crystal	space group	system	functional	remark	result	measured
Al4P3As	I-42m	-	PBEsol	-	long-wavelength index of refraction (isotropic average) 2.936	-
SrCuPtSn2	I-4m2	-	r2SCAN	-	ΔHf -0.55 eV atom⁻¹	-
CaAgRhH6	F-43m	-	PET-OMAD-S (machine-learned potential)	-	longitudinal sound velocity vl (polycrystalline) 4.439 km s⁻¹; speed of sound (shear waves, polycrystal) 2.346 km s⁻¹; Debye temperature from elastic constants 373.5 K	-
BaBi2S3O3	Cm	-	r2SCAN	-	ΔHf -0.98 eV atom⁻¹	-
CaGe2Br6	R-3m	-	rVV10	-	bulk modulus 20 GPa	-
YTiAg4	Cmmm	-	optB88-vdW	-	mean density of states in a window of roughly ±0.2 eV centred on EF 0.623 states/eV per atom; spin polarisation near the Fermi level 26.70 %; largest atomic spin magnetic moment 0.772 Bohr magnetons	-
BeZnSi2Bi4	I-4	-	PET-MAD-S 1.6 (machine-learned potential)	-	bulk modulus 46 GPa	-
YCo2SiAs	I4mm	-	PBEsol	-	mean density of states in a window of roughly ±0.2 eV centred on EF 0.704 states/eV per atom; spin polarisation near the Fermi level 30.02 %; largest atomic spin magnetic moment 0.386 Bohr magnetons	-
ZrWAlC	P-3m1	-	PBEsol	-	calculated E_gap 0.00 eV	-
wurtzite lanthanum nitride	P63mc	-	PBEsol	-	ΔHf -1.37 eV atom⁻¹	LaN (Fm-3m): formation enthalpy = -72 kcal/mol, or -1.56 eV/atom (298 K)
vacancy-ordered double perovskite rubidium hexachlorostannate	Fm-3m	uniaxial strain ε = -2% along [001]	r2SCAN	-	total energy per atom referenced to zero strain 0.539 meV per atom; uniaxial stress (+ tensile, − compressive) -0.294 GPa	-
Ti4NbCo	P4/mmm	[001], [100] shear strain component = +6.75%	PBEsol+DMFT	-	calculated E_gap 0.00 eV	-
SrCaI4	P2/m	under biaxial strain of +1% in the (100) plane	HISS+SOC	-	calculated E_gap 4.77 eV	-
CuIn3Sb2Te2	P-4m2	-	WC	doubtful: it includes the strain energy of another functional's geometry	ΔHf -0.14 eV atom⁻¹	-
Nb10AgAu	C2/m	-	PBEsol	-	softest optical mode frequency at q = 0 (negative if unstable) 34.10 cm-1	-
LiCuS	P-6m2	-	PET-OMat-S (machine-learned potential)	-	mean atomic volume 15.6 Å3/atom	-
InGa4Sb3P2	Imm2	-	r2SCAN	doubtful: the gap is so narrow that the bands may be inverted	effective mass of electrons 0.05 m₀	-
In7P2As3Sb2	R3m	uniaxial strain ε = -0.75% along [1-100]	PET-OMat-S (machine-learned potential)	without LO-TO splitting	highest Γ-point phonon frequency 292 cm-1	-
Hf2RuN3	I4/mmm	-	SevenNet-l3i5 (machine-learned potential)	-	C44 24.46 GPa; polycrystalline Poisson's ratio ν (Hill average) 0.408	-
TiSTe	R-3m	-	rVV10	-	softest optical mode frequency at q = 0 (negative if unstable) 22.45 cm-1	-
Mg2ZnCdTe4	Pm	(001) in-plane biaxial strain of +2.4%, no out-of-plane cell relaxation	r2SCAN	-	total energy per atom referenced to zero strain 10.45 meV per atom; average in-plane stress (tensile positive) 2.018 GPa	-
Mg2Cd3S3Se2	R3m	under biaxial strain of -3% in the (0001) plane	r2SCAN	-	mean atomic volume 24.7 Å3/atom	-
Mg2SeTe	R-3m	uniaxial strain ε = +0.5% along [1-100]	PET-OMat-S (machine-learned potential)	without LO-TO splitting	highest Γ-point phonon frequency 294 cm-1	-
strontium orthogermanate	I4/mmm	under biaxial strain of +1% in the (001) plane	HSE06	-	calculated E_gap 4.49 eV	-
BaSrTiTe2Se2	P21	-	PET-OMat-S (machine-learned potential)	doubtful: the cell and its end members may not have kept one structure	excess enthalpy over a mechanical mixture of P21/m BaSrTiSe4 and P21/m BaSrTiTe4 4.879 meV per atom	-
CuGa2AsS2	I-4m2	uniaxial strain ε = -1% along [100]	HSE06	doubtful: two programs disagree under PBEsol	maximum first-shell bond length around sulfur 2.339 Å	-
Mo5Si	Cmmm	-	r2SCAN	-	mean atomic volume 15.0 Å3/atom	-
Cu2AgZn	P4/mmm	lattice fixed to that of Pd2AgZn	r2SCAN+rVV10	-	mean density of states in a window of roughly ±0.2 eV centred on EF 0.296 states/eV per atom; mean Fermi velocity ⟨vF⟩ 10.17 10⁵ m/s	-
HfZr3Ti2N6	P-3m1	-	PBEsol+DMFT	-	max. long-lived d moment (PM state) 0.107 Bohr magnetons; largest instantaneous d-shell moment m_inst 1.411 Bohr magnetons; mass enhancement m*/m 1.084	-
CsAuC2	P42/mmc	-	LDA	-	calculated minimum direct band gap 1.835 eV	-
In5N2P2As	R3m	-	PET-OMat-S (machine-learned potential)	-	bulk modulus 68 GPa	-
CsCuF5	C2/m	lattice fixed to that of CsAgF5	HSE06	doubtful	mean density of states in a window of roughly ±0.2 eV centred on EF 0.082 states/eV per atom	-